When RuVSi (space group No. 216) is calculated with DFT (r2SCAN), the average DOS within approximately ±0.2 eV of the Fermi level is 1.508 states/eV per atom and the Fermi-surface average of vF is 2.379 10⁵ m/s.
We ran DFT (PBEsol) on BiCo2CuO4 (space group No. 12) (remark: doubtful) and found that its average DOS within approximately ±0.2 eV of the Fermi level is 0.357 states/eV per atom.
We ran DFT (PBEsol) on δ-TiH2 and found that its average DOS within approximately ±0.2 eV of the Fermi level is 0.579 states/eV per atom and its Fermi-surface average of vF is 1.909 10⁵ m/s.
When BaNi2PAs (space group I4mm) is calculated with DFT (LDA), the average DOS within approximately ±0.2 eV of the Fermi level is 0.729 states/eV per atom.
We ran DFT (PBE) on ZnCNi3 (space group No. 221) and found that its average DOS within approximately ±0.2 eV of the Fermi level is 0.843 states/eV per atom.
We ran RPBE on MoWSi4 (space group No. 12) (uniaxial [100] strain of +2%) (remark: doubtful: the average over energy may be far from the value at the Fermi level itself, and can even change the other way) and found that its average DOS within approximately ±0.2 eV of the Fermi level is 0.100 states/eV per atom.
When SbNiS3 (space group No. 12) (at 3 gigapascals) is calculated with optB86b-vdW, the average DOS within approximately ±0.2 eV of the Fermi level is 0.466 states/eV per atom.
We ran SCAN on Ta2ZrMoC2 (space group P3m1) (on the lattice of Ta2VMoC2) and found that its average DOS within approximately ±0.2 eV of the Fermi level is 0.435 states/eV per atom.
When Ni2PtCoSi4 (space group No. 6) (uniaxial [100] strain of +0.8%) is calculated with optB88-vdW, the average DOS within approximately ±0.2 eV of the Fermi level is 0.282 states/eV per atom.
We ran DFT (PBE) on Ti2Zr2HfN5 (space group No. 166) (uniaxial [0001] strain of +2%) and found that its average DOS within approximately ±0.2 eV of the Fermi level is 0.362 states/eV per atom.
When Cd2AsBr (space group No. 187) (cell parameters taken from Cd2AsI) is calculated with revTPSS, the average DOS within approximately ±0.2 eV of the Fermi level is 0.240 states/eV per atom and the Fermi-surface average of vF is 3.880 10⁵ m/s.
When ZrHf (space group No. 187) is calculated with DFT (LDA), the average DOS within approximately ±0.2 eV of the Fermi level is 0.924 states/eV per atom.
We ran DFT (r2SCAN) on Cu3Au-type ZnPt3 and found that its average DOS within approximately ±0.2 eV of the Fermi level is 0.835 states/eV per atom, its Fermi-surface average of vF is 4.629 10⁵ m/s, its polycrystalline shear modulus in the Voigt-Reuss-Hill approximation is 75.17 GPa, its Hill-averaged Young's modulus is 203.8 GPa, its elastic stiffness c11 is 300.4 GPa and its elastic stiffness c12 is 202.6 GPa.
When Zr3CN2 (space group No. 164) (biaxially strained by -0.75% in the (11-20) plane) is calculated with DFT (PBEsol), the average DOS within approximately ±0.2 eV of the Fermi level is 0.300 states/eV per atom, the ΔE vs. the undeformed cell is 2.287 meV atom⁻¹ and the mean in-plane stress (negative in compression) is -4.028 GPa.
We ran DFT (PBEsol) on Ni3CoSi4 (space group No. 146) (uniaxial [0001] strain of -1%) and found that its average DOS within approximately ±0.2 eV of the Fermi level is 0.270 states/eV per atom, its ΔE vs. the undeformed cell is 0.777 meV atom⁻¹ and its tension-positive uniaxial stress is -2.415 GPa.
When Sn2NiCu2Ag3 (space group No. 38) is calculated with RPBE, the average DOS within approximately ±0.2 eV of the Fermi level is 0.409 states/eV per atom.